When interstitial H in amorphous In2O3 (in cells of 150 atoms) (150-atom sample no. 3, Fermi level at the conduction band minimum, against ½H2) is calculated with r²SCAN (remark: a learned potential made the glass; not checked against measurements), the formation energy at the most stable site in charge state +1 is -1.77 eV and the formation energy of the charge -1 defect at its most stable site, with only hydrides counted in the -1 state is 1.57 eV.
We ran HSE06 (relaxed in HSE06) on H interstitial in amorphous In-Si-O (In:Si = 14:1) (simulation cell of 152 atoms, sample ID 4, Fermi level at the conduction band bottom, energies vs. ½H2) (remark: a learned potential made the glass; not checked against measurements; includes a lasting rearrangement of the glass) and found that its formation energy at the energetically preferred site for a hydroxyl beside a pair of trapped electrons, net charge -1 is 0.43 eV.
When H interstitial in amorphous Sn-Zn-O (Sn:Zn = 1:2) (simulation cell of 154 atoms, sample ID 3, Fermi level at the conduction band bottom, energies vs. ½H2) is calculated with HISS (remark: a learned potential made the glass; not checked against measurements), the formation energy at the most stable site in charge state +1 is -0.78 eV and the formation energy of the charge -1 defect at its most stable site, with only hydrides counted in the -1 state is 0.08 eV.
When oxygen vacancy in amorphous indium–zinc oxide (In:Zn atomic ratio 1:3) (simulation cell of 153 atoms, sample ID 1, Fermi level at the conduction band bottom, energies vs. ½O2) is calculated with HSE06 (remark: a learned potential made the glass; not checked against measurements), the formation energy at the most stable site in charge state +2 is 1.53 eV.